DFT results

When TiAlO3 [R-3] is calculated with mBEEF, the electronic density of states near the Fermi level (within about 0.2 eV) is 0.391 states/eV per atom, the near-EF spin polarization is 100 % and the largest local magnetic moment (spin contribution) is 0.917 μ_B.